* monoclinic BaCu2SiTe4 (space group Cc, no. 9), temperature: 600, bands: hse06, carriers: holes, doping: 19: AMSET without the carriers' screening of phonons (r²SCAN's bands fitted to HSE06's, with spin-orbit coupling) S (AMSET, p = 10¹⁹ cm⁻³, T = 600 K) 346 μV/K, maximum p-type power factor at 600 K from AMSET 9.4 μW/(cm K²), maximum p-type power factor along the best axis at 600 K from AMSET 12.5 μW/(cm K²), p-type power factor anisotropy at 600 K (AMSET, best-axis peak over worst-axis value at the same doping) 2.0, dimensionless figure of merit at 600 K, optimized over hole concentration, for an assumed phonon thermal conductivity 0.38
* tetragonal InN (space group P42/mnm, no. 136): r2SCAN meta-GGA theoretical density 6.56 g/cc, energy above the lowest-energy combination of other phases 47 meV atom⁻¹, cohesive energy per atom 3.65 eV atom⁻¹ [measured: InN (hexagonal, P63mc): density = 6.89 g/cm³; InN (wurtzite, P63mc): cohesive energy = 3.99 eV per atom]